According to r2SCAN, huntite-type LaSc3B4O12 has a Pugh's ductility index (B/G) of 3.39, a longitudinal acoustic velocity of 7.67 km/s, a shear wave velocity of 3.53 km/s, an average sound velocity of 3.98 km/s, a Debye characteristic temperature of 530 K and a theoretical minimum κL of 1.6 W/(m·K).
According to r2SCAN, AlCu4Sc5 (P4/mmm) (remark: metallic, and in good metals electrons carry most of the heat) has a Pugh's ductility index (B/G) of 2.07, a longitudinal acoustic velocity of 5.62 km/s, a shear wave velocity of 3.05 km/s, an average sound velocity of 3.40 km/s, a Debye characteristic temperature of 390 K and a theoretical minimum κL of 0.97 W/(m·K).